Calculated properties

Within rev-vdW-DF2, the band of the bend of OH bonded to Si (mixed with the Si-O stretch of OH bonded to Si; motion of the slab's own bonds; the higher in wavenumber of 2 such; 4 modes per cell) at the reacting site before the step O-H* + SiPh(OMe)3 → O-SiPh(OMe)2* + MeOH on α-cristobalite SiO2(101) with 4.9 single silanols per nm² (1.6 nm² cell) (remark: such values missed their lab check in r2SCAN+rVV10) is found to have a harmonic wavenumber (intensity-weighted mean) of 954 cm-1. A substitutional Ru dopant in cubic diamond (carbon) (lowest-energy configuration for each charge state) was studied in DD-r²SCAN, where its transition level above valence band (0/-1) equals 5.09 eV, its pressure coefficient of the transition level's height above the valence band (0/-1) equals 4 meV/GPa and its pressure coefficient of the transition level's depth below the conduction band (0/-1) equals 1 meV/GPa. Within HISS, interstitial H near the SiO2/4H-SiC interfaces on both polar faces (1.1 Å into the amorphous SiO2 from interface 2, the C face, (000-1), of 4H-SiC against SiO2, bonded to 1 O at charge +1, bonded to 1 O at charge -1, Fermi level at the VBM of 4H-SiC, against H2 molecules) (remark: one site in one model; its depth differs with its charge; not checked against measurements) is found to have a formation energy (charge +1) of -1.52 eV. Within ωB97M-V/SMD//B3LYP-D4 with 12 explicit outer waters and a learned potential's vibrations, the aqueous conversion of [Ru(HPO4)(H2O)5]⁺ (octahedral, doublet, ligand bound by 1 phosphoryl O, protonated at phosphoryl O) to [Ru(H2PO4)(OH)(H2O)4]⁺ (octahedral, doublet, ligand bound by 1 phosphoryl O, protonated at phosphoryl O ×2) (balanced by liquid water; ligand, in any protonation state: phosphate) (remark: not checked against measurements; unsure by about 10 kJ/mol) is found to have a standard Gibbs energy change at 25 °C of 23.0 kJ/mol. Within r2SCAN meta-GGA, CdPd5As [P4/mmm] (DFT-r2SCAN optimised crystal structure) is found to have a product ρλ of resistivity and mean free path (constant mean free path, along a) of 16.7 ×10⁻¹⁶ Ω m², a product ρλ of resistivity and mean free path (constant mean free path, along c) of 12.7 ×10⁻¹⁶ Ω m² and a product ρλ of resistivity and mean free path (constant mean free path, from the conductivity's mean over directions) of 15.1 ×10⁻¹⁶ Ω m². the decomposition of adsorbed Al(acac)(CH3CH(CH2)CH3)2 to adsorbed Al(acac)(CH3CH(CH2)CH3) and adsorbed CH3CH(CH2)CH3 on the Al/Sc-terminated (111) surface of Al3Sc (acac: acetylacetonate) was studied in r²SCAN+rVV10//rev-vdW-DF2 (remark: this method puts whole depositions too far uphill), where its reaction energy (each species adsorbed separately) equals -0.29 eV. Within r2SCAN meta-GGA, the (10-13) twinning boundary in the WC-type phase of TaN is found to have a shortest N-N distance of 2.48 Å, a shortest N-Ta distance of 2.09 Å and a shortest Ta-Ta distance of 2.80 Å. Within RPBE//rev-vdW-DF2, the dissociation of adsorbed SiH3I into adsorbed SiH3 and I on Mo(111) (remark: it probably has a faster way to split; no saddle, as the path falls straight to the products; a reactant or product has no intact minimum) is found to have an energy of the proposed path's top relative to the gas-phase reactant of -1.43 eV. Within RPBE//r²SCAN+rVV10, the reaction BH3(g) → BH2* + H* (dissociative adsorption) at two neighbouring top atoms (bare Si and bare Si) on otherwise H-covered Si(111) (1.15 nm² cell) (remark: not checked against measurements) is found to have an adsorption energy before reaction (negative if bound) of -1.09 eV and a reaction energy (from the separated reactants to the product) of -1.95 eV. H incorporated on the O sublattice in corundum (alumina) (-1 charge state, H relaxes to an interstitial-like position next to the vacated site) was studied in DFT (PBEsol), where its distance from H to Al (the 4th nearest Al among the neighbors of H and of its starting site) equals 2.59 Å, its stretching force constant between H and Al (the 4th nearest Al among the neighbors of H and of its starting site) equals -0.1 eV/Å², its distance from H to Al (the 5th nearest Al among the neighbors of H and of its starting site) equals 3.48 Å and its stretching force constant between H and Al (the 5th nearest Al among the neighbors of H and of its starting site) equals -0.5 eV/Å². An O atom (neighbours Zn at 1.94 Å (which has 5 O), In at 2.10 Å (6 O), In at 2.19 Å (6 O), In at 2.27 Å (6 O)) in In-Ga-Zn oxide (amorphous, 4:1:1 metal atomic ratio) (pristine, quenched model 4) was studied in r2SCAN meta-GGA (remark: not checked against measurements; a learned potential made the glass), where its initial-state O 1s binding-energy shift (relative to its element's mean in the defect-free film) equals -0.40 eV. An O atom (bonded to 2 Ga and 1 Zn; 3.87 Å from the defect) at interstitial H (charge -1; as a hydroxyl; nearest metals Ga at 2.3 Å, Zn at 2.8 Å, Ga at 3.0 Å, Ga at 3.1 Å and Ga at 3.1 Å) in Ga-Zn-O in the amorphous phase (Ga:Zn at. ratio 5:1) was studied in LAK on r²SCAN geometries (remark: such values missed their lab check; a learned potential made the glass; metals trap two of the electrons, and in HSE06 such forms are almost never as stable as charge +1), where its quadrupole coupling C_Q of ¹⁷O equals 5.41 MHz. An In atom (neighbours O at 2.11, 2.13, 2.16 and 2.22 Å; H at 1.83 Å; nearest metal In at 3.19 Å; 1.83 Å from the defect) at interstitial H (charge -1; as H on metal; nearest metals In at 1.8 Å, In at 2.2 Å, In at 2.8 Å, In at 3.4 Å and In at 3.5 Å) in a-In2O3 was studied in HSE06 on r²SCAN geometries (remark: such values missed their lab check, which had only other elements; a learned potential made the glass; usually not the lowest form at this charge), where its quadrupole coupling C_Q of ¹¹⁵In equals -131 MHz and its field-gradient asymmetry η equals 0.51. gaseous WOI (name: iodooxotungsten) was studied in B2GP-PLYP-D3(BJ)//ωB97X-D3(BJ) (remark: not checked against measurements; a ground state's spin is unsure), where its adiabatic electron affinity equals 1.88 eV. the gas-phase dissociation ZnMe(OAc)⁻ → ZnMe + OAc⁻ was studied in ωB97M-V//ωB97X-D3(BJ) (remark: not checked against measurements; the ion is at best metastable), where its dissociation energy at 0 K equals 1.34 eV. Within r²SCAN+rVV10, 12.5% Ce-substituted polar orthorhombic ZrO2 (Pca21) with layer-by-layer dopant filling of adjacent cation planes normal to a (Zr28Ce4O64 cell relaxed to zero stress, P reversal in 32 f.u., lowest-energy path obtained with no constraints imposed) (remark: not checked against measurements) is found to have a switching barrier of 22.3 meV per formula unit.